As1 I1 Te1 (No. 156) by r2SCAN+D3(BJ) (remark: doubtful) -> mean electron mass 0.88 m_e
Sc2GaF9 (P-3m1), -3.6% uniaxial strain along [0001], other dimensions held by GLLB-SC -> mean electron mass 0.98 m_e
BaBiSe2F (P4/nmm), +1.5% uniaxial strain along [110] by AM05 -> mean electron mass 0.15 m_e
Ge1 Li10 P2 S12 (No. 105) by GGA-PBEsol -> mean electron mass 0.45 m_e
Na2SiMoN4 (I-4) by r²SCAN -> mean electron mass 1.55 m_e
HgAlInSe2Te2 (C2) by GGA-PBEsol -> mean electron mass 0.11 m_e
Ga2B4N3As3 (Amm2) by HSE06+D3(BJ) -> mean electron mass 0.46 m_e
BaP2HfO6 (R-3) by r²SCAN -> mean electron mass 0.73 m_e
calcium metaborate (No. 66) by LDA -> mean electron mass 1.09 m_e
Al3 As3 In4 P4 (No. 160) by GGA-PBEsol -> mean electron mass 0.08 m_e
Au2 Cd1 Ge1 S4 (No. 31), (100) in-plane biaxial strain of -1.6% by r²SCAN -> mean electron mass 0.56 m_e
boron phosphide (No. 194), (0001) in-plane biaxial strain of -1.5% by GFN1-xTB (tight binding) (remark: doubtful) -> mean electron mass 0.25 m_e; vs measured: unstrained BP (zincblende, F-43m): electron mass 0.67 m_e (300 K)